DFT results

CN3SO2F3 (P2_1/c, monoclinic) was studied in r2SCAN+rVV10, where its average QTAIM atomic volume of C equals 3.2 Å3, its average QTAIM atomic volume of N equals 13.9 Å3, its average QTAIM atomic volume of S equals 5.8 Å3, its average QTAIM atomic volume of O equals 18.4 Å3 and its average QTAIM atomic volume of F equals 15.1 Å3.
GaZrF5 (C2/c, monoclinic) was studied in r2SCAN shifted to the HSE06 gap, where its n_∞ equals 1.61, its clamped-ion dielectric permittivity ε(∞) equals 2.59, its real part of the complex refractive index at 589 nm equals 1.64, its long-wavelength Δn equals 0.042, its birefringence (λ = 589 nm) equals 0.042 and its Abbe no. equals 30.
Within r²SCAN, TiGeO4 (Cmmm, orthorhombic) is found to have a B/G ratio of 1.80, a longitudinal elastic wave velocity (v_l) of 9.01 km s⁻¹, a shear wave velocity of 5.09 km s⁻¹, a v_m of 5.66 km s⁻¹, a Debye characteristic temperature of 785 K and a theoretical minimum κ_L of 2.3 W m⁻¹ K⁻¹.
Within r2SCAN+U, Sr2MnO3F (P4/nmm, tetragonal) is found to have a conduction-band density-of-states effective mass of 2.8 mₑ, a conduction-band effective DOS at 300 K of 1.2e+20 cm^-3, an energy difference from the first conduction band to the next with the same spin of 0.00 eV, a hole eff. mass of 7.9 mₑ, a density of states effective mass of holes of 8.9 mₑ and a hole effective density of states (Nv) at 300 K of 6.6e+20 cm^-3.
Ca3P14 (P2_1/c, monoclinic) was studied in HSE06, where its calculated band gap equals 2.13 eV.
SrCaIrZn (R3m, rhombohedral) was studied in r2SCAN+rVV10, where its ε_1 at 633 nm equals -3.4 and its absorptive part ε_2 of the complex permittivity for 633 nm light equals 12.
C8H7IO (Cc, monoclinic) was studied in HSE06, where its calculated minimum direct band gap equals 3.80 eV, its calculated fundamental gap including spin–orbit effects equals 3.64 eV and its calculated direct gap E_g,dir with spin-orbit coupling included equals 3.66 eV.
MnRhSe2 (Pmm2, orthorhombic) was studied in r2SCAN+rVV10, where its C11 equals 57.7 GPa, its C12 equals 33.0 GPa, its C13 equals 25.0 GPa, its C22 equals 52.6 GPa, its C23 equals 28.3 GPa and its C33 equals 37.4 GPa.
Tl(HF)2(AsF6) (C2/m) was studied in r²SCAN, where its CBM effective mass equals 1.00 mₑ.
Rb2BeCl4 (P2_1/m, monoclinic) was studied in r2SCAN+rVV10, where its occupation n_4p per Rb atom equals 6.0, its band center ε_4p − E_VBM of occupied Rb states equals -8.38 eV, its occupation n_3p per Cl atom equals 5.6 and its band center ε_3p − E_VBM of occupied Cl states equals -1.10 eV.
MgSnP2 (I-42d, tetragonal) was studied in r²SCAN, where its V_zz at the Mg nucleus equals 0.37 ×10²¹ V/m², its η_Q(Mg) equals 0.00, its unsigned quadrupole coupling constant (QCC) of Mg equals 1.78 MHz, its highest NQR transition frequency for Mg equals 0.535 MHz, its V_zz at the Sn nucleus equals 0.125 ×10²¹ V/m² and its η_Q(Sn) equals 0.00.
Within r²SCAN, BaPtSi2 (Pmmn, orthorhombic) is found to have an avg. Bader charge (Ba) of 1.20 e, an avg. Bader charge (Pt) of -1.86 e and an avg. Bader charge (Si) of 0.33 e.
Cs2U3Se8 (C2/m, monoclinic) was studied in r2SCAN+rVV10, where its m_e*[010] equals 0.26 mₑ.
Within GW (G0W0 from r2SCAN), Ca2GeSiN4 (I-4) is found to have a calculated minimum direct band gap of 5.40 eV, a quasiparticle renormalization factor Z at the VBM of 0.78, a quasiparticle weight at the conduction band minimum of 0.82, a calculated fundamental gap including spin–orbit effects of 5.40 eV and a calculated direct gap E_g,dir with spin-orbit coupling included of 5.40 eV.
The 193Ir Mössbauer parameters of Na2MgIrO4 (P2/m, monoclinic) was studied in r²SCAN, where its isomeric shift of iridium referred to Ir metal equals -0.93 mm/s.
Nb10C7 (C2/m, monoclinic) was studied in r²SCAN, where its V/N equals 13.0 Å³/atom.